{"formula": "amorphous InGaZnO₄ with a low mass density of 4.75 g cm⁻³", "case": "O atom (bonded to 2 In and 1 Ga at 1.84 to 2.13 Å), quenched structure 3, no defects", "xc": "LAK on r²SCAN geometries", "remark": "such values missed their lab check; a learned potential made the glass", "¹⁷O C_Q [MHz]": 4.76}